Computed values

crystal, method, static dielectric constant κ, measured
phenakite (Be2SiO4), r2SCAN+rVV10, 5.9, "static permittivity 6.21 (phenacite, single crystal, at 1 MHz, average over directions, two-terminal with edge corrections)"